First-principles data

ordered Zn0.5Cd0.5P4 [P-1]
functional: PBEsol
formation energy per atom: -0.1 eV atom⁻¹

ordered Ge0.5Sn2.5C [Pm]
functional: HSE06
remark: doubtful: the k-mesh, or the interpolation on it, may be too coarse
DOS within ~0.2 eV of E_F: 0.350 states/eV per atom

TaNbO5 [Pm], +0.8% biaxial strain in the (001) plane
functional: r2SCAN
unit cell dimension a: 3.874 Å
b-axis length: 3.887 Å
unit-cell parameter c: 6.776 Å
volumetric mass density: 6.003 g/cm³
nearest-neighbor distance averaged over all atoms: 1.935 Å
d_min(Ta–first shell): 1.932 Å

Zr4Pt2NiPd [P1]
functional: r2SCAN
atomic volume: 19 Å³ per atom